Ni5Cu (Amm2) was studied in r2SCAN, where its principal EFG component Vzz at the Cu site equals 0.40 ×10²¹ V/m², its asymmetry parameter of the electric field gradient at Cu equals 0.99, its absolute value of the nuclear quadrupole coupling constant of copper equals 2.15 MHz and its highest Cu NQR frequency equals 1.24 MHz.

Mg3Rh2Zn (Cmmm) was studied in r2SCAN, where its spectral reflectance R(λ) at 450 nm equals 51 %, its spectral reflectance R(λ) at 550 nm equals 58 %, its spectral reflectance R(λ) at 633 nm equals 65 % and its spectral reflectance R(λ) at 650 nm equals 66 %.